DFT results

compound & system & functional & density of states N(E) averaged over approximately EF ± 0.2 eV [states/eV per atom] \\
\hline
Mo2Ti3 & (0001) thin film, t_film ≈ 9 Å, surface ∥ parent {111}_cubic, outermost Ti → Mn & DFT (r2SCAN) & 0.878 \\